Calculated properties

At the r2SCAN+rVV10 level, Cs₃Ca₂MgCl₉ [P-3m1] (at 300 K) shows a lattice thermal conductivity along the a axis of 0.92 W/mK, a b-axis lattice thermal conductivity of 0.92 W/mK and a LTC along the c-axis of 0.88 W/mK.